Simulation summary

tetragonal BaHf4O12Sr3 (P4/mmm, #123)
functional: DFT-r2SCAN
electron effective mass: 0.49 mₑ

orthorhombic Cd2SSe3Zn2 (Amm2, #38)
functional: DFT-PBEsol
electron effective mass: 0.08 mₑ

monoclinic Ga2Li2SeTe3 (C2, #5)
functional: DFT-HSE06
remark: doubtful
electron effective mass: 0.26 mₑ

monoclinic HgSe2TeZn2 (Cm, #8)
functional: DFT-HSE06
electron effective mass: 0.06 mₑ

tetragonal GaLiSe2 (I-42d, #122)
functional: DFT-r2SCAN
electron effective mass: 0.28 mₑ

monoclinic CCs4N4Si (C2/m, #12)
functional: DFT-r2SCAN
electron effective mass: 0.62 mₑ

orthorhombic Mg2O7SrTi2 (Imm2, #44)
functional: DFT (LDA)
electron effective mass: 2.21 mₑ

tetragonal CdCl2Tl2 (I4/mmm, #139)
functional: mBJ
electron effective mass: 0.34 mₑ

rhombohedral BaO6SrZr2 (R3, #146)
functional: DFT-PBEsol
electron effective mass: 0.50 mₑ

tetragonal Ag2GaS4Y (I-4, #82)
functional: MS-B86bl
electron effective mass: 0.31 mₑ

cubic Ca4O3Te (Pm-3m, #221)
functional: DFT-HSE06
electron effective mass: 0.47 mₑ

rhombohedral BiClSr2 (R-3m, #166)
functional: DFT-r2SCAN
electron effective mass: 0.22 mₑ